Calculated properties

NH2/NH-terminated amorphous Si3N4 (4.3 NH2/nm², 4.3 NH/nm²), RuO4 adsorbed on a full inhibitor layer of CF3COOH (bound by CF3COOH + NH2* → C2O2F3* + NH3; 3.4 per nm²), less one molecule per cell,, 1.16 nm² supercell | r2SCAN+rVV10 (remark: one patch of a glass that a learned potential made; the slab has a lower form) | minimum Ru(molecule)–N(surface) distance: 3.16 Å | Ru height of the precursor above the pristine layer's top heavy atom: -1.5 Å | sum of the Bader net atomic charges over the adsorbed molecule: -0.04 e